Computed values

formula & space group & system & method & remark & result \\
\hline
BrClPt & - & 2D form, 180°-twisted bilayer, Br-on-Br stacking & PW91 & doubtful & work function φ 5.32 eV \\
WSiGe & P4/mmm & 1 + 1 superlattice & PBE & - & formation enthalpy -0.10 eV/atom \\
InTe & - & 2D form, bilayer, parallel stacking, Te over In & r²SCAN+rVV10 & - & VBM depth below vacuum 5.28 eV \\
GaTe & - & sheet, two layers, parallel, Te over a hollow & HSEsol & doubtful & VBM depth below vacuum 5.23 eV \\